DFT results

When MoCl5 adsorbed on a full inhibitor layer of aniline (bound by aniline → C6H6N* + H*; 1.4 per nm²), less one molecule per cell, on dried amorphous SiO2, with strained, exposed Si and 1.4 free OH per nm² (1.45 nm² cell) is calculated with transition-state theory on rev-vdW-DF2//r²SCAN+rVV10 (remark: not checked against measurements; one patch of a glass that a learned potential made; the slab has a lower form; with estimated vibrations), the molecular desorption activation energy from the local Arrhenius slope at 400 °C is 0.58 eV, the log10 of the molecular desorption rate constant in s⁻¹ at 250 °C is 11.7 and the log10 of the molecular desorption rate constant in s⁻¹ at 400 °C is 12.9. We ran transition-state theory on HSE06-D3(BJ)//r²SCAN+rVV10 on pentakis(dimethylamido)tantalum adsorbed on NH2/NH-terminated amorphous Si3N4 (4.3 NH2/nm², 4.3 NH/nm²) (1.16 nm² periodic slab model) (remark: not checked against measurements; one patch of a glass that a learned potential made; the slab has a lower form) and found that its molecular desorption activation energy from the local Arrhenius slope at 250 °C is 1.05 eV, its log10 of the molecular desorption rate constant in s⁻¹ at 150 °C is 6.5, its log10 of the molecular desorption rate constant in s⁻¹ at 250 °C is 8.9, its log10 of the molecular desorption rate constant in s⁻¹ at 350 °C is 10.5 and its log10 of the molecular desorption rate constant in s⁻¹ at 450 °C is 11.7. When MoOF4 adsorbed on a full inhibitor layer of acetylacetone (enol) (bound by Hacac + OH* → C5H7O2* + H2O; 3.6 per nm²), less one molecule per cell, on a-Al2O3 (7.2 OH/nm²) (1.11 nm² periodic slab model) is calculated with transition-state theory on optB88-vdW//r²SCAN+rVV10 (remark: not checked against measurements; one patch of a glass that a learned potential made; the slab has a lower form; with estimated vibrations), the molecular desorption activation energy from the local Arrhenius slope at 400 °C is 1.15 eV, the log10 of the molecular desorption rate constant in s⁻¹ at 250 °C is 6.9, the log10 of the molecular desorption rate constant in s⁻¹ at 400 °C is 9.4 and the log10 of the molecular desorption rate constant in s⁻¹ at 550 °C is 11.0. When bis(acetylacetonato)dioxomolybdenum adsorbed on clean W(110) (1.48 nm² periodic slab model) is calculated with transition-state theory on r²SCAN+rVV10 (remark: the adsorbed molecule has a nearly broken bond), the molecular desorption activation energy from the local Arrhenius slope at 250 °C is 6.33 eV, the log10 of the frequency factor for molecular desorption in s⁻¹ at 250 °C is 21.8, the log10 of the molecular desorption rate constant in s⁻¹ at 150 °C is -53.7, the log10 of the molecular desorption rate constant in s⁻¹ at 250 °C is -39.2, the log10 of the molecular desorption rate constant in s⁻¹ at 350 °C is -29.4 and the log10 of the molecular desorption rate constant in s⁻¹ at 450 °C is -22.4. We ran transition-state theory on rev-vdW-DF2//r²SCAN+rVV10 on HfCl4 adsorbed on a full inhibitor layer of acetylacetone (enol) (bound by Hacac → C5H7O2* + ½ H2; 2.5 per nm²) on clean Ru(0001) (1.57 nm² periodic slab model) (remark: not checked against measurements; with estimated vibrations) and found that its molecular desorption activation energy from the local Arrhenius slope at 250 °C is 0.93 eV, its log10 of the molecular desorption rate constant in s⁻¹ at 150 °C is 6.5, its log10 of the molecular desorption rate constant in s⁻¹ at 250 °C is 8.6 and its log10 of the molecular desorption rate constant in s⁻¹ at 350 °C is 10.1. When tetrakis(tert-butoxo)hafnium adsorbed on a full inhibitor layer of butylphosphonic acid (bound by BuPO3H2 + OH* → PC4H10O3* + H2O; 3.3 per nm²), less one molecule per cell, on a-HfO2 (6.7 OH/nm²) (1.19 nm² periodic slab model) is calculated with transition-state theory on ωB97M-V//r²SCAN+rVV10 (remark: not checked against measurements; crowded by its periodic images; one patch of a glass that a learned potential made; with estimated vibrations), the molecular desorption activation energy from the local Arrhenius slope at 250 °C is 1.38 eV, the log10 of the molecular desorption rate constant in s⁻¹ at 150 °C is 4.4, the log10 of the molecular desorption rate constant in s⁻¹ at 250 °C is 7.6 and the log10 of the molecular desorption rate constant in s⁻¹ at 350 °C is 9.7.